Simulation summary

When the (11-20) surface of Pd3Au2In2Sn (R3m) (8.8 Å film) is calculated with r²SCAN, the E_vac − E_F is 4.45 eV.

We ran GGA-PBEsol on a (110)-oriented surface of tetragonal FePt2 (I4/mmm, No. 139) (9.6 Å thick film) and found that its E_vac − E_F is 5.26 eV.

We ran GAM on a film with its surfaces parallel to the (010) planes of Ti3Ir2NiIn2Al (thickness ≈ 13 Å, indices referred to the ordered cell) and found that its E_vac − E_F is 4.20 eV.

We ran r²SCAN on the (110) surface of Mg4AgGa5 (P4/mmm) (8.5 Å film) and found that its E_vac − E_F is 3.92 eV.